a search for surface states (r²SCAN) gives α-SrSiO3 a calculated reach of empty surface states into the gap of 0.07 eV, a calculated reach of filled surface states into the gap of 0.70 eV and a calculated part of the gap that surface states fill of 0.78 eV.

r²SCAN+D4 predicts that Sb2TeSe2 (R-3m) (orbitals: Sb Se Te) has a calculated excess of a free layer's least direct gap over its band gap of 0.10 eV, a depth of a free layer's highest filled level below the vacuum's of 5.62 eV, a step in the vacuum level across a free layer of 0.00 eV, a calculated excess of a free layer's band gap over the crystal's of 0.47 eV and a net moment of a free layer of 0 μB per nm².

PBEsol predicts that the (20-23) Ti3C2As surface (No. 194) has a surface energy of 2.15 J/m².

r²SCAN gives the (103) Pd2NdAs2 surface (No. 139) an adsorption energy of H by r2SCAN of 0.15 eV, an adsorption energy of CO by r2SCAN of -0.731 eV and an adsorption energy of H less that of CO by r2SCAN of 0.89 eV.